Cu<sub>2</sub>Ga<sub>2</sub>TeS<sub>3</sub> [C2] by DFT (r2SCAN) -> bulk over shear modulus 2.12, longitudinal sound speed 4.97 km/s, transverse sound speed 2.67 km/s, mean sound speed 2.98 km/s, Debye temperature 324 K, minimum lattice thermal conductivity 0.76 W/(m K)
Sc<sub>8</sub>CoPt<sub>2</sub> [C2/m] by DFT (r2SCAN) (remark: metallic, and in good metals electrons carry most of the heat) -> bulk over shear modulus 2.41, longitudinal sound speed 4.60 km/s, transverse sound speed 2.38 km/s, mean sound speed 2.66 km/s, Debye temperature 291 K, minimum lattice thermal conductivity 0.70 W/(m K)